## CsCuSiS3 (P2_1/c)
r²SCAN+rVV10 results
shear elastic modulus: 6 GPa
Young's modulus: 17 GPa

## Li2BeO2 (Ibam)
DFT (r2SCAN) results
shear elastic modulus: 78 GPa
Young's modulus: 191 GPa